DFT results

According to DFT-r2SCAN, tetragonal Ca-Ag-Zn compound Ca2Ag7Zn (P-4m2) has an average Bader volume per Ca atom of 15.0 Å^3, an average Bader volume per Ag atom of 23.6 Å^3 and an average Bader volume per Zn atom of 17.4 Å^3.

At the r²SCAN+U level, rhombohedral CaCo(SeO4)2 (R-3) shows an average Bader volume per Ca atom of 13.4 Å^3, an average Bader volume per Co atom of 9.1 Å^3, an average Bader volume per Se atom of 8.0 Å^3 and an average Bader volume per O atom of 13.5 Å^3.

At the DFT-r2SCAN level, Ti3Rh6Al (P21/m) shows an average Bader volume per Ti atom of 9.2 Å^3, an average Bader volume per Rh atom of 18.2 Å^3 and an average Bader volume per Al atom of 5.4 Å^3.

At the r²SCAN+U level, Bi2ZnMnO6 (P4mm) shows an average Bader volume per Bi atom of 18.5 Å^3, an average Bader volume per Zn atom of 9.3 Å^3, an average Bader volume per Mn atom of 7.3 Å^3 and an average Bader volume per O atom of 12.4 Å^3.

At the DFT-r2SCAN level, orthorhombic Mn2Ge (manganese germanide) (Pnma) shows an average Bader volume per Mn atom of 12.8 Å^3 and an average Bader volume per Ge atom of 19.4 Å^3.

At the r²SCAN+rVV10 level, triclinic ordered SnSe1.5S0.5 (P-1) shows an average Bader volume per Sn atom of 16.0 Å^3, an average Bader volume per Se atom of 31.5 Å^3 and an average Bader volume per S atom of 29.2 Å^3.

According to r²SCAN+rVV10, monoclinic Tl3ScSb2S6 (C2/m) has an average Bader volume per Tl atom of 28.6 Å^3, an average Bader volume per Sc atom of 10.5 Å^3, an average Bader volume per Sb atom of 19.8 Å^3 and an average Bader volume per S atom of 26.6 Å^3.

According to r²SCAN+rVV10, monoclinic Sn6SbSe3S2 (C2/m) has an average Bader volume per Sn atom of 23.4 Å^3, an average Bader volume per Sb atom of 32.3 Å^3, an average Bader volume per Se atom of 29.3 Å^3 and an average Bader volume per S atom of 26.9 Å^3.

At the DFT-r2SCAN level, beta-silver gallium oxide shows an average Bader volume per Ag atom of 19.2 Å^3, an average Bader volume per Ga atom of 8.6 Å^3 and an average Bader volume per O atom of 13.4 Å^3.

At the r²SCAN+rVV10 level, triclinic C11H14BrNO3S (P-1) shows an average Bader volume per C atom of 9.5 Å^3, an average Bader volume per H atom of 6.4 Å^3, an average Bader volume per O atom of 17.9 Å^3, an average Bader volume per N atom of 13.0 Å^3, an average Bader volume per S atom of 5.6 Å^3 and an average Bader volume per Br atom of 37.1 Å^3.

At the DFT-r2SCAN level, Y2BiSbO8 (Cmmm) shows an average Bader volume per Y atom of 12.3 Å^3, an average Bader volume per Bi atom of 13.3 Å^3, an average Bader volume per Sb atom of 9.5 Å^3 and an average Bader volume per O atom of 14.8 Å^3.

At the DFT-r2SCAN level, orthorhombic BaRu2O6 (barium ruthenium oxide) (Pbam) shows an average Bader volume per Ba atom of 22.4 Å^3, an average Bader volume per Ru atom of 10.0 Å^3 and an average Bader volume per O atom of 12.3 Å^3.

At the DFT-r2SCAN level, monoclinic Ta-W-Mo compound Ta2WMo8 (C2/m) shows an average Bader volume per Ta atom of 15.5 Å^3, an average Bader volume per W atom of 16.9 Å^3 and an average Bader volume per Mo atom of 16.1 Å^3.

According to DFT-r2SCAN, CoRh6Pt5 (Immm) has an average Bader volume per Co atom of 10.0 Å^3, an average Bader volume per Rh atom of 13.7 Å^3 and an average Bader volume per Pt atom of 15.8 Å^3.

According to DFT-r2SCAN, orthorhombic Yb2OsB6 (ytterbium osmium boride) (Pbam) has an average Bader volume per Yb atom of 12.4 Å^3, an average Bader volume per Os atom of 15.7 Å^3 and an average Bader volume per B atom of 8.8 Å^3.

At the DFT-r2SCAN level, tetragonal Cs3TeF8 (I-42m) shows an average Bader volume per Cs atom of 36.6 Å^3, an average Bader volume per Te atom of 9.8 Å^3 and an average Bader volume per F atom of 15.0 Å^3.

At the DFT-r2SCAN level, monoclinic Y4Al5Si2 (yttrium aluminum silicide) (P2/m) shows an average Bader volume per Y atom of 17.0 Å^3, an average Bader volume per Al atom of 23.2 Å^3 and an average Bader volume per Si atom of 26.8 Å^3.

According to r²SCAN+U, orthorhombic AgMgCo2F8 (silver magnesium cobalt fluoride) (Amm2) has an average Bader volume per Ag atom of 15.3 Å^3, an average Bader volume per Mg atom of 4.5 Å^3, an average Bader volume per Co atom of 9.3 Å^3 and an average Bader volume per F atom of 13.5 Å^3.

According to DFT-r2SCAN, ZnSiTeO6 (P-31c) has an average Bader volume per Zn atom of 9.2 Å^3, an average Bader volume per Si atom of 2.5 Å^3, an average Bader volume per Te atom of 8.4 Å^3 and an average Bader volume per O atom of 12.0 Å^3.

According to DFT-r2SCAN, TaW2 (Cmcm) has an average Bader volume per Ta atom of 14.4 Å^3 and an average Bader volume per W atom of 17.5 Å^3.

According to r²SCAN+rVV10, C8H12N2NiO4S2 (P21) has an average Bader volume per N atom of 9.8 Å^3, an average Bader volume per H atom of 6.0 Å^3, an average Bader volume per Ni atom of 9.0 Å^3, an average Bader volume per C atom of 7.2 Å^3, an average Bader volume per O atom of 16.0 Å^3 and an average Bader volume per S atom of 26.4 Å^3.

At the DFT-r2SCAN level, MgIrSn (P4/nmm) shows an average Bader volume per Mg atom of 6.2 Å^3, an average Bader volume per Ir atom of 24.0 Å^3 and an average Bader volume per Sn atom of 28.4 Å^3.

At the DFT-r2SCAN level, tetragonal Fe4Ni15Sb (iron nickel antimonide) (P4/mmm) shows an average Bader volume per Fe atom of 10.2 Å^3, an average Bader volume per Ni atom of 11.2 Å^3 and an average Bader volume per Sb atom of 15.9 Å^3.

At the DFT-r2SCAN level, hexagonal Zr-Cu-Au compound ZrCuAu (P-6m2) shows an average Bader volume per Zr atom of 14.3 Å^3, an average Bader volume per Cu atom of 14.8 Å^3 and an average Bader volume per Au atom of 21.7 Å^3.